Computed values

Q: What does SevenNet-l3i5 (machine-learned potential) give for CsK3Te2Cl8I4 (space group P-4m2) (remark: doubtful: the cell and its end members may not have kept one structure)?
A: The alloy formation enthalpy from the I4/mmm parent compounds Cs2TeCl4I2 and K2TeCl4I2 is 2.452 meV atom⁻¹.